Calculated properties

AlInSSe₂ monolayer of the α-In₂Se₃ structure type, stacked Se-Al-S-In-Se upward from the bottom, the polar form is the one with its fourfold metal below, uniform polarization reversal at fixed lattice, starting with the fourfold metal below and sixfold above, s is the path length over all atoms by r²SCAN+rVV10 (remark: not checked against measurements) => electrostatic potential step at s = 0.33 Å (vacuum above minus below) -1.60 V, electrostatic potential step at s = 0.66 Å (vacuum above minus below) -1.50 V, electrostatic potential step at s = 0.99 Å (vacuum above minus below) -1.37 V, electrostatic potential step at s = 1.33 Å (vacuum above minus below) -1.18 V, electrostatic potential step at s = 1.75 Å (vacuum above minus below) -0.82 V, electrostatic potential step at s = 2.1 Å (vacuum above minus below) -0.44 V
bare Pt(111), reaction NH2* → NH* + H* (ligand's decomposition on a metal; following NH3 → NH2* + H), 1.07 nm² cell by transition-state theory on rev-vdW-DF2//r²SCAN+rVV10 (remark: not checked against measurements; its electronic state is in doubt) => log10 of the rate constant of crossing the barrier in s⁻¹ (100 °C) -1.2, log10 of the rate constant of crossing the barrier in s⁻¹ (200 °C) 1.9, log10 of the rate constant of crossing the barrier in s⁻¹ (300 °C) 3.8, log10 of the rate constant of crossing the barrier in s⁻¹ (400 °C) 5.2
clean rutile TiO₂ (110) surface, ordered monolayer of the sulfonic acid C12H26O3S (R-SO3H → RSO3* + H*, R = dodecyl, H* on a surface anion), 5.23 molecules per nm², 2 per cell by BEEF-vdW on rev-vdW-DF2 geometries (remark: not checked against measurements; sensitive to the slab's thickness; not every molecule is bonded to the surface; protons moved, so the layer isn't quite the equation's product) => reaction energy per molecule (from the uncoated surface and the gas, negative if favourable) -1.72 eV
amorphous In-Ga-Zn oxide (In:Ga:Zn = 4:2:3), In atom (neighbours O at 2.02, 2.06, 2.14, 2.15 and 2.25 Å; nearest metal In at 3.26 Å; 4.81 Å from the defect) at an O vacancy with one H 3.5 Å away (charge 0; as H on metal; the missing O was bonded to 1 In, 1 Ga and 2 Zn; the metals nearest to the vacant site are In at 1.7 Å, In at 2.2 Å, In at 2.3 Å, Zn at 2.9 Å and Ga at 3.4 Å) by DFT-r2SCAN (remark: not checked against measurements; a learned potential made the glass; this method's Ga and In couplings were 30 to 70% too small in two measured radicals; the isotropic part lacks core polarization; this form is never the stable one in HSE06) => isotropic ¹¹⁵In hyperfine coupling 81.2 MHz, principal ¹¹⁵In hyperfine value (smallest in size) 78.9 MHz, principal ¹¹⁵In hyperfine value (middle in size) 79.2 MHz, principal ¹¹⁵In hyperfine value (largest in size) 85.6 MHz
bare Co(0001) surface, Si atom (in Cl3Si; bonded to 3 Cl, and to 3 Co of the surface) of the adsorbed product of the step SiCl4 → SiCl3* + Cl*, coverage 1.19 per nm² by r²SCAN ΔSCF on r²SCAN+rVV10 geometries (remark: its lab check passed, but had no case like this; the product may have lower forms) => core-level Si 2p3/2 binding energy (from the Fermi level, calibrated to one measured line) 101.33 eV
Ru(acac)2(CO)₂* → Ru(acac)2(CO)* + CO* on B-modified Ru(101̄5) (B coverage 10.6 nm⁻²), 1.69 nm² cell, acac: acetylacetonate by rev-vdW-DF2 (remark: this method missed its lab check on clean surfaces' barriers; the surface itself rearranges; the search may have missed a lower arrangement of the layer; DFT didn't follow the whole path) => activation barrier from the adsorbed reactant 0.77 eV, energy of the transition state relative to the gas-phase reactant -2.11 eV
gallium monoarsenide, Zr_Ga, charge 0, spin 1/2, about D2 symmetry, nucleus: Ga with 4 As at 2.44 to 2.46 Å, 4.05 Å from the atom with the most spin, mean of 4 alike by PBEsol on HSE06 geometries (remark: the isotropic part lacks core polarization) => isotropic ⁶⁹Ga hyperfine coupling a 129 MHz, axial ⁶⁹Ga hyperfine coupling b (A∥ = a + 2b) 1.84 MHz
Sb substituted at the Ni position in non-crystalline Ni₅₀Zr₅₀, mean over sites by DFT-r2SCAN (remark: a learned potential made the glass) => Bader charge of Sb -1.48 e, Bader volume of Sb 27.5 Å³, magnetic moment of Sb 0 μB, distance from Sb to its nearest atom 2.58 Å
the reactant complex of the gas-phase oxygen transfer Ru(CH2CHCHCH2)(CO)2 + N2O → RuO(CH2CHCHCH2)(CO)2 + N2, singlet by PW6B95-D3(BJ)//ωB97X-D3(BJ) (remark: not checked against measurements) => enthalpy at 298 K relative to the separated reactants -21.7 kJ/mol
wurtzite GaN (P63mc), Sn on Ga's site next to a vacancy of Ga, charge +1, spin 3/2, about Cs symmetry, nucleus: N with 3 Ga at 1.93 to 1.94 Å, with the most spin, mean of 2 alike by DFT-HSE06 (remark: the ground state is unsure) => net p spin on the atom (in its PAW sphere) 0.547 electrons
Sb_4 on clean Ta-terminated θ-TaN(0001), lowest heaped or upright form by DFT-PBEsol (remark: the heaped form may be barely stable, or a saddle) => shortest Sb-Sb distance within the cluster 2.65 Å, shortest distance to a surface Ta atom 2.72 Å, net Bader charge on the cluster -0.93 e, net Hirshfeld spin moment on the cluster 0.0 μB, adhesion energy against the free cluster frozen in this shape (positive if bound) 7.52 eV
amorphous indium gallium zinc oxide with an atomic ratio of In:Ga:Zn = 1:4:1, Zn atom (bonded to 4 O; 3.50 Å from the defect) at an O vacancy holding one H (charge -1; as H on metal; the missing O was bonded to 1 In and 2 Ga; nearest metals In at 1.8 Å, Ga at 1.8 Å, Ga at 2.4 Å, Ga at 3.2 Å and Ga at 3.3 Å) by HSE06 on r²SCAN geometries (remark: such values missed their lab check; a learned potential made the glass; metals trap two of the electrons, and in HSE06 such forms are almost never as stable as charge +1) => quadrupole coupling C_Q of ⁶⁷Zn 22.7 MHz
rutile SnO₂(110), hydroxylated with 4.7 terminal OH/nm² and 4.7 bridging OH/nm², reaction O-H* + SnH4 → O-SnH3* + H2 (first ligand exchange), 1.29 nm² cell by transition-state theory on HSE06-D3(BJ)//r²SCAN+rVV10 (remark: r2SCAN+rVV10 missed its lab check on barriers; sensitive to the slab's thickness) => log10 of the rate constant of crossing the barrier in s⁻¹ (from the adsorbed state, 300 °C) 2.8, log10 of the rate constant of crossing the barrier in s⁻¹ (from the adsorbed state, 400 °C) 4.1
amorphous oxide of In and Zn in the atomic ratio 5:1, O atom (bonded to 4 In; 3.62 Å from the defect) at interstitial H (charge -1; as a hydroxyl; nearest metals In at 2.6 Å, In at 2.8 Å, In at 2.8 Å, In at 2.8 Å and In at 2.8 Å) by DFT-r2SCAN (remark: such values missed their lab check; a learned potential made the glass; it may ionize in a larger cell; metals trap two of the electrons, and in HSE06 such forms are almost never as stable as charge +1; includes a lasting rearrangement of the glass) => quadrupole coupling C_Q of ¹⁷O 2.50 MHz, field-gradient asymmetry η 0.49
GeS₂ in non-crystalline form, one Cl2 molecule, at one cell's bottleneck, centred 1.77 Å from the nearest atom of the undisturbed glass, closest contact Cl to S 3.04 Å by r²SCAN+rVV10 (remark: not checked against measurements; a learned potential made the glass; for the intact gas, which may also react with the glass; the gas reacts beyond the saddle; the barrier is only a lower bound for its path) => barrier to permeation (highest point of the easiest path through the glass, relative to the free gas) 0.45 eV, barrier to diffusion (highest point of the easiest path through the glass, relative to the lowest site) 0.92 eV, zero-point correction to the barrier to permeation 0.02 eV
AbC–BccB-stacked parallel van der Waals heterobilayer of GaSe-type AlSe on SnS₂, sites lettered from the bottom, anions in capitals, strained to a common lattice by HSE06-D3(BJ) on r²SCAN+rVV10 geometries (remark: not checked against measurements; sensitive to the layer spacing, which this method didn't relax) => energy relative to AbC AbbA stacking 2.42 meV per unit cell
ordered Hf₀.₅Zr₀.₅O₂ (Pc), Ti_Hf-La_Zr complex, polar orthorhombic phase, Hf and Zr in alternate (001) planes, charge -2, spin 1/2, about C1 symmetry, nucleus: La with 8 O at 2.21 to 2.83 Å, part of the defect, 3.58 Å from the atom with the most spin by DFT-HSE06 (remark: hardly checked against measurements for such a metal; the isotropic part lacks core polarization) => principal ¹³⁹La hyperfine value (smallest in size) -2.59 MHz, principal ¹³⁹La hyperfine value (middle in size) -3.19 MHz, principal ¹³⁹La hyperfine value (largest in size) -3.50 MHz
ordered ZnSe₀.₂₅S₀.₇₅ (P4̄3m), Te_Se, an ordered alloy, in the growth that favours it most, with chemical potentials relative to the elements of 0 eV for Te and -0.56 eV for Se by r²SCAN with HSE06 band edges (remark: not checked against measurements) => formation energy with Fermi level at valence band top (charge +2) 0.85 eV, formation energy with Fermi level at valence band top (charge 0) 0.40 eV, formation energy with Fermi level at valence band top (charge -1) 4.39 eV, formation energy with Fermi level in mid gap 0.40 eV
monoclinic zirconium(IV) oxide, N_O-Ga_Zr complex, charge +4, at a 3-fold site of O, C1 symmetry, local vibrational mode: the highest of 3, mainly a stretch of O-N by RPBE at r²SCAN's lattice (remark: its lab check passed, but had no case like this; the structure may be metastable in r2SCAN) => harmonic wavenumber 1405 cm-1
amorphous oxide of In and Zn in the atomic ratio 1:3, O atom (bonded to 1 In and 3 Zn; 3.53 Å from the defect) at an O vacancy (charge 0; the missing O was bonded to 1 In and 3 Zn; nearest metals Zn at 1.5 Å, Zn at 1.5 Å, In at 2.1 Å, Zn at 2.5 Å and Zn at 3.0 Å) by DFT-r2SCAN (remark: such values missed their lab check; a learned potential made the glass; it may ionize in a larger cell) => quadrupole coupling C_Q of ¹⁷O 3.84 MHz, field-gradient asymmetry η 0.58
AlN(0001) with 0.75 ML OH and 0.25 ML H₂O on the top-layer Al sites, etch step *Al + *OH + HCl(g) + H2O(g) → *Al-Cl + H2O(g) + H2O(g) (HCl turning OH into H2O, with H2O as the proton's relay), 1.00 nm² cell by r²SCAN+rVV10 (remark: not checked against measurements; a better way to the gas may need less; a higher saddle may lie on the way; a lower path may exist; other bonds change too; the polar slab has an unscreened field; the saddle covers only a later part of the step; the surface is metastable, as it has a lower form) => overall barrier (largest rise from any state to a later one, desorption included) 3.45 eV
sphalerite-type ZnS with Mg occupying 8.33% of the cation sublattice, stress-free, one quasi-random Zn44Mg4S48 cell by DFT (LDA) (remark: not checked against measurements) => energy relative to the wurtzite phase -5.4 meV per formula unit
a free-standing (001) film of 6 cation layers cut from monoclinic (P21/c) ZrO2, 2×1 cell, bare, doped with 1 Sn for Zr per 54 Å² cell, dopants in the second cation layer by PBEsol on r²SCAN+rVV10 geometries (remark: the same calculation in r2SCAN+rVV10 missed its lab check) => segregation energy from the film's middle (negative if favorable) -0.001 eV per Sn
indium monophosphide, P_In, net spin 1 μB at charge +1 and 0 μB at charge 0, in a metastable form at charge 0 by DFT-r2SCAN (remark: such values missed their lab check) => emission width at 0 K (hole capture at charge 0) 0.14 eV
corundum (aluminum(III) oxide), Hf_Al-Ca_Al complex, charge +1, spin 1/2, about C1 symmetry, nucleus: O with 4 Al at 1.87 to 2.18 Å and 1 O at 2.12 Å, with the most spin by DFT-HSE06 => principal ¹⁷O hyperfine value (smallest in size) 19.5 MHz, principal ¹⁷O hyperfine value (middle in size) 19.7 MHz, principal ¹⁷O hyperfine value (largest in size) -220 MHz, core-polarization part of the isotropic ¹⁷O hyperfine coupling 67.2 MHz
monoclinic hafnium(IV) oxide (P2₁/c), Zr_Hf-Si_Hf complex, charge -1, spin 1/2, about C1 symmetry, nucleus: Hf with 7 O at 2.03 to 2.24 Å, 3.46 Å from the atom with the most spin by PBEsol on HSE06 geometries (remark: the isotropic part lacks core polarization) => isotropic ¹⁷⁷Hf hyperfine coupling a 16.2 MHz, axial ¹⁷⁷Hf hyperfine coupling b (A∥ = a + 2b) 0.98 MHz
post-reaction complex of the ligand exchange WH(O)Cl₃ + AlH₃ → WH₂(O)Cl₂ + AlH₂Cl in the gas phase, singlet by PBE0-D3(BJ)//ωB97X-D3(BJ) (ωB97X-V for some structures) (remark: not checked against measurements) => enthalpy at 298 K relative to the separated reactants -177.4 kJ/mol
HfS₂ (P-3m1) with 4.17% of the Hf sites occupied by Nb (6.2×10²⁰ cm⁻³), bulk layered crystal, periodic array of neutral dopants, at the undoped r2SCAN+rVV10 lattice, site symmetry 2/m, no spin-orbit coupling by TASK on r²SCAN+rVV10 geometries (remark: not checked against measurements; another form is close in energy, and other methods may prefer it; one dopant per cell can't show mixed charge states) => number of free carriers per dopant in the host's bands 0.00
β-trisilicon tetranitride, C_Si-B_Si complex, net spin 1 μB at charge -2 and 0 μB at charge -3 by HISS (remark: the pair isn't bound at some charges; one vibration describes it poorly; such values missed their lab check) => Huang Rhys factor (charge -2, from the geometry of charge -3) 33, effective phonon energy (charge -2, along the -2/-3 configuration coordinate) 82 meV, Huang Rhys factor (charge -3, from the geometry of charge -2) 22, effective phonon energy (charge -3, along the -2/-3 configuration coordinate) 93 meV, emission width at 0 K (hole capture at charge -3) 0.72 eV
aqueous Si–Si bond cleavage in SiH(SiH₃)F-SiH₃ (a cluster model of silicon) by H2O with the assistance of H₃PO₄, 3 further explicit waters, etchant at 1 mol/L, an alternative to the lowest path found, associative path by PBE0-D3(BJ)/SMD//B3LYP-D4 (remark: this method missed its lab check) => Gibbs energy barrier at 25 °C (largest rise from the reactants or any minimum reached first) 104.2 kJ/mol
substitutional S on the Ni site at the coincidence-site interface of Si-terminated NiSi₂(111) and Ta-terminated WC-structured TaN(0001), one solute atom per 0.88 nm², matched at 7:12 surface cells, rotated by 10.9°, TaN strained by -1% and -1% by DFT-r2SCAN (remark: this method missed its lab check; an idealized interface, with no sites tried inside the TaN; the host has moments that may be an artifact; the conductor would break within itself first) => Rice-Wang change in the work of separation per solute atom (negative if embrittling) (solute on the TaN fracture surface) -3.69 eV, change in the work of separation per area (solute on the TaN fracture surface) -0.67 J/m²
boron nitride (P6₃mc), wurtzite structure, in tension along [0001], other stresses relaxed by DFT-PBEsol => true tensile stress (at 11.2% tensile strain) 59.2 GPa, true tensile stress (at 12.5% tensile strain) 49.9 GPa